Computed values

Within r2SCAN meta-GGA, BiCu₆Pd₁₂ [R3̄] is found to have an electron occupation of the 4d subshell per palladium atom of 9.4, an E_F-referenced center of mass of the occupied Pd 4d partial DOS of -2.57 eV, an electron occupation of the 3d subshell per copper atom of 9.8, an E_F-referenced center of mass of the occupied Cu 3d partial DOS of -2.09 eV, an electron occupation of the 6s subshell per bismuth atom of 1.6 and an E_F-referenced center of mass of the occupied Bi 6s partial DOS of -11.76 eV.